Computed values

Crystal, Symmetry, System, Functional, Work function Φ [eV]
HfIn(010) surface, "Pnma, no. 62", slab thickness = 8.2 Å, PBE, 4.22